DFT results

Compound, System, Method, Remark, Infrared band strength per cell for out-of-plane polarisation [km/mol]
α-cristobalite SiO2(101) with 4.9 single silanols per nm², "band of the O-H stretch of OH bonded to B (one mode per cell) at the reacting site before the step B-O-H* + Hf(NMe2)4 → B-O-Hf(NMe2)3* + HNMe2 (earlier: BCl3 binds at O-H and loses Cl as HCl, then H2O replaces the grafted group's Cl with OH, releasing HCl (twice)), 1.6 nm² cell", DFT (PBEsol), not checked against measurements, 44
Si(100)-(2×1) surface made up of H–Si–Si–NH2 dimers with all NH2 groups on one side of the row, "band of the Si-H stretch of SiH bonded to three Si (one mode per cell) at the reacting site after the step N-H* + Hf(NEtMe)4 → N-Hf(NEtMe)3* + HNEtMe, 1.2 nm² cell", DFT (PBEsol), not checked against measurements; the product may have lower forms, 5.1